Simulation summary

LAK with a full core hole on r2SCAN geometries gives an O atom (neighbours Ga at 1.80 Å (which has 4 O), Zn at 1.93 Å (4 O), In at 2.21 Å (6 O)) in melt-quenched amorphous InGaZnO4 (quench rate 3 K/ps) (defect-free quenched model 2 in its rearranged, lower-energy state, convolved with a 1 eV broadening function, energy axis calibrated on the observed ZnO peak) (remark: such values missed their lab check; a learned potential made the glass) a photon energy at which the O K-edge absorption cross section first reaches 0.25 Mb of 531.97 eV, a center of mass of the O K-edge XAS spectrum between 528 and 548 eV of 538.69 eV, a 1st peak energy in O K-XANES (of 3 peaks) of 533.8 eV, an O K-edge XAS peak position (peak 2 of 3) of 537.5 eV and an O K-edge XANES peak position (peak 3 of 3) of 546.5 eV.